Task: estimate the ωB97X-D3(BJ) result for gaseous AlMe3(OMe2)⁺ (doublet, cation of: (dimethyl ether)trimethylaluminium).
Answer: largest C–Al–O bond angle 109 degrees

Q: What does ωB97M-V/SMD//B3LYP-D4 with 12 explicit outer waters give for aqueous [Zn(C2H7NO)(H2O)4]²⁺ (octahedral, singlet, ligand bound by 1 alcohol OH and 1 amine N, protonated at coordinated alcohol O; ligand, in any protonation state: ethanolamine)?
A: The sum of IAO charges on the outer-shell water molecules is 0.44 e.

Q: What does rev-vdW-DF2//r2SCAN+rVV10 give for the reaction MoCp2H2 → MoH(C5H5)2* + H* (MoCp2H2 = bis(cyclopentadienyl)dihydridomolybdenum) at a full inhibitor layer of aniline (bound by aniline → C6H6N* + ½ H2; 2.6 per nm²), less one molecule per cell, on bare Mo(110) surface (1.54 nm² surface unit cell) (remark: not checked against measurements)?
A: The apparent barrier (transition state vs. separated reactants) is -1.62 eV, the ΔE‡ (from the adsorbed state) is 0.31 eV, the shift of the transition-state energy by the inhibitor, inhibited less uninhibited surface, each at its best site is 1.29 eV and the reaction energy before product desorption, relative to the separated reactants is -2.19 eV.

Q: What does scalar-relativistic LDA give for an isolated pair of neutral B and Sc atoms (lowest electronic state found, head-on collision, by centre-of-mass energy) (remark: not checked against measurements)?
A: The minimum interatomic separation R$_{min}$ in a collision at 1 eV is 1.378 Å, the minimum interatomic separation R$_{min}$ in a collision at 3 eV is 1.280 Å, the minimum interatomic separation R$_{min}$ in a collision at 10 eV is 1.096 Å, the minimum interatomic separation R$_{min}$ in a collision at 30 eV is 0.911 Å, the minimum interatomic separation R$_{min}$ in a collision at 100 eV is 0.701 Å and the minimum interatomic separation R$_{min}$ in a collision at 300 eV is 0.4913 Å.